ordered Ti₂Mo₀.₅W₀.₅Ni (P4/mmm) was studied in OFR2, where its volume equals 14.5 Å³/atom.